Calculated properties

- (101)-oriented alpha-cristobalite SiO2 with 4.9 Q3 Si-OH surface sites per nm², band of the Ta-O stretch of OH bonded to Ta (one mode per cell) at the reacting site after the step Ta-O-H* + HfCl4 → Ta-O-HfCl3* + HCl (earlier: TaCl5 binds at O-H and loses Cl as HCl, then H2O replaces the grafted group's Cl with OH, releasing HCl (four times)), slab model with a cell area of 1.6 nm²: DFT (PBEsol) (remark: not checked against measurements; the product may have lower forms; less sure, as it couples to atoms that were held; rough, from few k-points) IR intensity per cell summed over both in-plane directions 270 km/mol
- dimerized Si(100) slab (2×1 reconstruction, one terminal H per dimer atom), band of the Hf-N stretch of N bonded to two C and Hf (mixed with the rock of CH3 bonded to N; symmetric N-C stretch of CH3 bonded to N; 2 modes per cell) at the reacting site after the step Si-H* + HfCp(NMe2)3 → Si-Hf(C5H5)(NMe2)2* + HNMe2, slab model with a cell area of 1.2 nm²: DFT (PBEsol) (remark: not checked against measurements; the product may have lower forms; rough, from few k-points) IR intensity per cell summed over both in-plane directions 58 km/mol
- β-Si3N4(0001) with 6.0 NH2 and 6.0 NH per nm², band of the antisymmetric N-H stretch of weakly hydrogen-bonded NH2 bonded to Hf and Si (one mode per cell) at the reacting site after the step N-H* + HfCl4 → N-HfCl3* + HCl, 1.5 nm² cell: r2SCAN+rVV10 (remark: not checked against measurements; the product may have lower forms) infrared intensity I_⊥ (per cell, field perpendicular to the surface plane) 11 km/mol